Simulation summary

Compound  System  Theory  Remark  Result
bare rutile SnO2(110)  ordered monolayer of the thiol C12H23F3S (R-SH → RS* + H*, R = 12,12,12-trifluorododecyl, H* on a surface anion), 3.11 molecules/nm², 2 per cell  rev-vdW-DF2  this kind of calculation missed its lab check; sensitive to the slab's thickness; such changes were mostly too negative  WF shift vs. uncoated substrate (flat-band vacuum-level step) -0.33 eV
amorphous In-Zn-O with In:Zn = 2:1  Zn atom (bonded to 5 O; 3.82 Å from the defect) at an O vacancy (charge 0; the missing O was bonded to 3 In and 1 Zn; nearest metals Zn at 1.8 Å, In at 1.8 Å, In at 2.5 Å, In at 2.7 Å and Zn at 3.8 Å)  LAK on r²SCAN geometries  such values missed their lab check; a learned potential made the glass  ⁶⁷Zn NQCC (C_Q) -18.8 MHz
clean (001)-oriented monoclinic HfO2 surface  F atom (bonded to Xe) of intact adsorbed XeF2, at a coverage of 0.95/nm²  r²SCAN on r²SCAN+rVV10 geometries  the surface is metastable, as it has a lower form; at best metastable, as a reacted form is lower  Bader effective charge of fluorine in the ground state -0.56 e
abstraction GeCl2(g) + SiCl3(g) → GeCl(g) + SiCl4(g)  -  ωB97M-V//ωB97X-D3(BJ)  -  molar reaction enthalpy ΔrH at T = 298 K -58.5 kJ mol⁻¹; Gibbs free energy of reaction at 100 °C and 1 bar -44.3 kJ mol⁻¹; Gibbs free energy of reaction at 200 °C and 1 bar -40.6 kJ mol⁻¹; Gibbs free energy of reaction at 300 °C and 1 bar -36.8 kJ mol⁻¹; Gibbs free energy of reaction at 400 °C and 1 bar -33.1 kJ mol⁻¹